NaBiHf₂O₆ (R3) (at the lattice parameters of NaBiTi₂O₆) was studied in r2SCAN (remark: doubtful), where its hole effective mass (harmonic mean over directions) equals 2.153 m_e.